DFT results

We ran RPBE//rev-vdW-DF2 on RuO₄* → RuO₃* + O* on Ru(0001) already carrying 11.8 × 10¹⁴ H adatoms/cm² (A = 1.02 nm²) (remark: the clean surface's value is doubtful) and found that its energy of the transition state less that on the clean surface, both relative to the gas is 1.29 eV.

When the reaction MoCp(CO)2* → Mo(CO)2* + (Cp)* on Mo(110) precovered with 11.4 O per nm² (A = 1.75 nm²) is calculated with rev-vdW-DF2 (remark: this method missed its lab check on clean surfaces' barriers; the layer has a lower arrangement that the search missed; the barrier may be far too high, as the path may not begin at the reactant's lowest pose; the clean surface's cell may differ in width), the energy of the transition state less that on the clean surface, both relative to the gas is 4.09 eV.

We ran optB88-vdW//rev-vdW-DF2 on the reaction Ir(acac)3* → Ir(CH3C(O)CC(CH3)O)(acac)2* + H* on Ir(111) precovered with 1.9 acac per nm² (1.61 nm² cell, acac: acetylacetonate) (remark: the same calculation in rev-vdW-DF2 missed its lab check on clean surfaces' barriers; the barrier may be too high, as the path starts above the reactants' lowest state; it binds differently on the clean surface) and found that its energy of the transition state less that on the clean surface, both relative to the gas is 1.42 eV.

We ran RPBE//rev-vdW-DF2 on the splitting of surface-bound HCl into chlorine and hydrogen adatoms on the (111) face of rhodium already carrying 7.9 CO per square nanometer (A = 1.01 nm²) (remark: the clean surface's value is doubtful) and found that its energy of the transition state less that on the clean surface, both relative to the gas is 0.58 eV.

We ran r2SCAN+rVV10//rev-vdW-DF2 on the dissociation of adsorbed C₂H₄ into adsorbed CH₂CH and H on Al(CH₃)-precovered Al/Ni-terminated NiAl(110) (6.4 Al(CH₃)/nm²) (A = 0.94 nm²) (remark: the same calculation in rev-vdW-DF2 missed its lab check on clean surfaces' barriers; the layer rearranges into a higher form than its reference, and a lower one may exist; only an estimate, as no saddle converged; it binds differently on the clean surface) and found that its energy of the transition state less that on the clean surface, both relative to the gas is 1.02 eV.

We ran RPBE//rev-vdW-DF2 on MoCl₅* dissociation into MoCl₄* and Cl* on the Si-terminated (112) surface of tetragonal MoSi₂ with 19.4 preadsorbed Mo atoms per nm² (A = 1.24 nm²) (remark: the saddle has no imaginary mode on a rigid slab; the clean surface's value is doubtful; further bonds break past the saddle) and found that its energy of the transition state less that on the clean surface, both relative to the gas is -4.09 eV.

We ran r2SCAN+rVV10//rev-vdW-DF2 on the reaction Co(EtCp)2* → Co(cyclo[C(CHCH3)CHCHCHCH])(EtCp)* + H* on Al/Co-terminated CoAl(110) precovered with 1.9 CH3CH(CH2)CH3 per nm² (A = 1.6 nm²) (remark: the same calculation in rev-vdW-DF2 missed its lab check on clean surfaces' barriers; the program warned about an electronic state; the slab's lower magnetic state isn't used) and found that its energy of the transition state less that on the clean surface, both relative to the gas is 0.41 eV.

When the reaction Al(Me-amd)* → Al* + Me-amd* on Al-terminated θ-CuAl2(001) precovered with 10.9 Al per nm² (1.46 nm² cell, Me-amd: N,N'-dimethylacetamidinate) is calculated with r2SCAN+rVV10//rev-vdW-DF2 (remark: the same calculation in rev-vdW-DF2 missed its lab check on clean surfaces' barriers; the saddle has no imaginary mode on a rigid slab; the surface itself rearranges), the energy of the transition state less that on the clean surface, both relative to the gas is -0.41 eV.

When the reaction SiH4* → SiH3* + H* on Ni/Si-terminated NiSi(111) precovered with 1.3 (Cp) per nm² (1.54 nm² cell) is calculated with r2SCAN+rVV10//rev-vdW-DF2 (remark: the same calculation in rev-vdW-DF2 missed its lab check on clean surfaces' barriers; the barrier may be too low, as DFT didn't follow the whole path; the clean surface's cell may differ in width; the clean surface's value is doubtful; it binds differently on the clean surface; the top lies below the separated reactants or products), the energy of the transition state less that on the clean surface, both relative to the gas is -0.18 eV.

We ran r2SCAN+rVV10//rev-vdW-DF2 on the elementary reaction SiH₄* → SiH₃* + H* on the Si-terminated (111) surface of C54-phase TiSi₂ at a preadsorbed Cl coverage of 10.3 nm⁻² (A = 1.36 nm²) (remark: the same calculation in rev-vdW-DF2 missed its lab check on clean surfaces' barriers; the layer has a lower arrangement that the search missed; the surface itself rearranges; counts from the reactant's rearranged layer; the top may be too high, as its layer is in a higher form than the reactant's; may include a further rebuilding of the surface; the clean surface's value is doubtful; it binds differently on the clean surface) and found that its energy of the transition state less that on the clean surface, both relative to the gas is 1.11 eV.

We ran r2SCAN+rVV10//rev-vdW-DF2 on the elementary step SiH₂Cl₂* → SiHCl₂* + H* on the Si-terminated (111) surface of CoSi₂ at a preadsorbed Si coverage of 16.1 nm⁻² (A = 1.12 nm²) (remark: the same calculation in rev-vdW-DF2 missed its lab check on clean surfaces' barriers; the clean surface's value is doubtful; it binds differently on the clean surface) and found that its energy of the transition state less that on the clean surface, both relative to the gas is 0.33 eV.

We ran rev-vdW-DF2 on the reaction SiH3Cl* → SiH3* + Cl* on Si-terminated NiSi2(111) precovered with 3.3 (EtCp) per nm² (1.54 nm² cell) (remark: this method missed its lab check on clean surfaces' barriers; the layer has a lower arrangement that the search missed; the barrier may be too high, as the path starts above the reactants' lowest state; the surface itself rearranges; the search may have missed a lower arrangement of the layer; the clean surface's cell may differ in width) and found that its energy of the transition state less that on the clean surface, both relative to the gas is 0.90 eV.